Calculated properties

film of CaMg2As2(10-11) on Mg2V2O7(010)
functional: r²SCAN+rVV10 with HSE06 band edges
VBO (CaMg2As2 − Mg2V2O7): 3.81 eV
CBO (CaMg2As2 − Mg2V2O7): 1.43 eV

Fm-3m MgS(100) on Imma Ca3GeO(121)
functional: r²SCAN+rVV10 with HSE06 band edges
VBO (MgS − Ca3GeO): -3.62 eV
CBO (MgS − Ca3GeO): -0.399 eV

film of ScN(100) on cubic C(100)
functional: r²SCAN+rVV10 with HSE06 band edges
VBO (ScN − C): 0.385 eV
CBO (ScN − C): -4.00 eV

film of AgAlTe2(101) on hexagonal MoTe2(0001)
functional: r²SCAN+rVV10 with HSE06 band edges
VBO (AgAlTe2 − MoTe2): -0.111 eV
CBO (AgAlTe2 − MoTe2): 0.642 eV

film of InGaAs2(100) [zincblende (110)] on CdCN2(01-12)
functional: r²SCAN+rVV10 with HSE06 band edges
VBO (InGaAs2 − CdCN2): 1.50 eV
CBO (InGaAs2 − CdCN2): -1.54 eV

I-42d ZnSiAs2(110) on Pnma GdGaO3(100)
functional: r²SCAN+rVV10 with HSE06 band edges
remark: 4f levels left out
VBO (ZnSiAs2 − GdGaO3): 3.96 eV
CBO (ZnSiAs2 − GdGaO3): -0.170 eV

film of MgTe2(110) on cubic CdS(110)
functional: r²SCAN+rVV10 with HSE06 band edges
VBO (MgTe2 − CdS): 0.893 eV
CBO (MgTe2 − CdS): 0.525 eV

film of Bi2Se3(0001) on BaMg2As2(0001)
functional: r²SCAN+rVV10 with HSE06 band edges
VBO (Bi2Se3 − BaMg2As2): -1.08 eV
CBO (Bi2Se3 − BaMg2As2): -2.44 eV